First-principles data

Crystal & Symmetry & System & Theory & Remark & Result & experiment \\
\hline
Ba2GaO3Br & P4/nmm & at 3 GPa & PET-OMAD-S (machine-learned potential) & - & volume per atom 17.4 Å³ per atom & - \\
intermetallic Ag4Pb & R-3m, #166 & - & r2SCAN meta-GGA & - & ΔEf 0.13 eV/atom & - \\
body-centered cubic Ar & - & - & rVV10 & - & volume per atom 34.3 Å³ per atom & - \\
Ba3NbO5 & Immm & - & vdW-DF-C09 & - & density of states within about 0.2 eV of the Fermi energy 0.449 states/eV per atom & - \\
ZnGaAlS4 (zinc gallium aluminum sulfide) & I-4, #82 & at 1 GPa & CHGNet 0.3.0 (machine-learned potential) & - & volume per atom 21.2 Å³ per atom & - \\
AsS2 & P63/mmc, #194 & - & RPA@r²SCAN & doubtful: it includes the strain energy of another functional's geometry & structural energy difference relative to the C2/m form 414.0 meV/atom & - \\
Nb6MnIn & Pm-3 & - & r2SCAN meta-GGA & - & computed Eg 0.00 eV & - \\
BaPbAs (barium lead arsenide) & P21/m, #11 & - & DFT (PBEsol) & doubtful: it relaxed to a cell whose proportions differ from the given one's by over 8% & volume per atom 32.7 Å³ per atom & - \\
TaTi2O6 & P-31c & - & r2SCAN meta-GGA & - & density of states within about 0.4 eV of the Fermi energy 0.433 states/eV per atom; spin polarisation near the Fermi level 69.12 %; maximum site-projected spin moment 0.511 Bohr magnetons; E_rel (reference: P-31m ordering, 67% unlike pairs) 52.59 meV/atom & - \\
V3CrC2N2 & P-6m2, #187 & - & r2SCAN meta-GGA & - & volume per atom 8.9 Å³ per atom & - \\
B4NP2As & Pmm2, #25 & at 2 GPa & DFT-LDA & - & volume per atom 13.2 Å³ per atom & - \\
PdSe2 & Pa-3 & - & optPBE-vdW & - & density of states within about 0.4 eV of the Fermi energy 0.585 states/eV per atom; Hill shear modulus 17.22 GPa; Young's modulus (Voigt–Reuss–Hill average) 48.23 GPa; energy relative to the 1T phase 25.46 meV/atom; ν_VRH 0.401; isotropic aggregate VP 3.856 km s⁻¹ & - \\
NiTa2Cl12 & P-1 & -2.4% uniaxial strain along [100] & HSE06 hybrid DFT & - & computed Eg 3.57 eV & - \\
Mg2ZnSn3O6 & Cm & - & MACE-MPA-0 (machine-learned potential) & - & Hill shear modulus 23.80 GPa; Young's modulus (Voigt–Reuss–Hill average) 64.66 GPa; ν_VRH 0.358; isotropic aggregate VP 4.858 km s⁻¹; transverse elastic wave velocity in the polycrystal 2.282 km s⁻¹; Debye characteristic temperature from elastic data 296.6 K & - \\
KYbBr3 & Pm-3m & +0.75% biaxial strain in the (111) plane & r²SCAN+SOC & 4f levels left out & computed Eg 4.49 eV & - \\
ZrNi2Sb (zirconium nickel antimonide) & P63/mmc, #194 & - & r2SCAN meta-GGA & - & density of states within about 0.2 eV of the Fermi energy 0.713 states/eV per atom; Hill shear modulus 68.73 GPa; Young's modulus (Voigt–Reuss–Hill average) 180.2 GPa; C11 266.1 GPa; C12 142.8 GPa; C13 104.6 GPa & - \\
4H-ZnS & - & +1% uniaxial strain along [0001] & HSE06@PBE & - & computed Eg 3.37 eV & unstrained ZnS (4H, P63mc): band gap 3.85 eV \\
Au2AlInO4 (gold aluminum indium oxide) & R-3m, #166 & - & DFT (PBEsol) & - & lowest q = 0 optical phonon frequency ν_opt (minus sign if imaginary) 45.40 cm^-1 & - \\
NaLi2Rh3Se6 (sodium lithium rhodium selenide) & R-3, #148 & - & DFT (PBEsol) & - & ΔEf -0.72 eV/atom & - \\
intermetallic FeCo3Au3 & Cm, #8 & +3% uniaxial strain along [100] & r2SCAN meta-GGA & - & magnetic moment 1.27 Bohr magnetons per atom & - \\
Sr2CoGe (strontium cobalt germanide) & R3m, #160 & - & HSE06 hybrid DFT & - & lowest q = 0 optical phonon frequency ν_opt (minus sign if imaginary) 71.55 cm^-1 & - \\
intermetallic Ti4CrMoNi2 & P4/mmm, #123 & - & PET-OMat-S (machine-learned potential) & - & C44 39.73 GPa; ν_VRH 0.363; isotropic aggregate VP 5.650 km s⁻¹; transverse elastic wave velocity in the polycrystal 2.620 km s⁻¹; Debye characteristic temperature from elastic data 362.2 K & - \\
BaSrTi2O6 (barium strontium titanium oxide) & Cm, #8 & - & r2SCAN meta-GGA & - & volume per atom 12.5 Å³ per atom & - \\
Ba2TlNbO6 (barium thallium niobium oxide) & I4/m, #87 & - & HSE06 hybrid DFT & - & computed minimum direct energy gap 3.874 eV & - \\
Nb2CrCN2 & I4/mmm, #139 & - & DFT (PBEsol) & - & lowest q = 0 optical phonon frequency ν_opt (minus sign if imaginary) 111.7 cm^-1 & - \\
intermetallic CoIn8 & P-62m, #189 & - & DFT (PBEsol) & - & unit-cell edge length a 7.797 Å; lattice parameter c 3.898 Å; ρ 7.909 g/cm^3; average nearest-neighbor distance 2.801 Å & - \\
MnFeCo3Ni3 & P4mm & +1.2% biaxial strain in the (001) plane & DFT (PBEsol) & - & εzz (z normal to the (001) plane) -1.305 % & - \\
intermetallic CoCu & Pm-3m, #221 & - & DFT-LDA & doubtful: it includes the strain energy of another functional's geometry & ΔEf 0.29 eV/atom & - \\
eriochalcite (H4CuO2Cl2) & - & at 2.5 GPa & TASK & - & maximum site-projected spin moment 0.668 Bohr magnetons & - \\
CCl3F3Ge & C2/m, #12 & - & B3PW91 & - & computed minimum direct energy gap 6.746 eV & - \\
SrB2PbO6 & R-3, #148 & - & DFT (PBEsol) & - & harmonic average of the effective mass of holes over crystal directions 2.333 m_0 & - \\
Fe2PtAl3 & P4/mmm & - & r2SCAN meta-GGA & - & density of states within about 0.2 eV of the Fermi energy 0.667 states/eV per atom; spin polarisation near the Fermi level -38.31 %; maximum site-projected spin moment 0.170 Bohr magnetons & - \\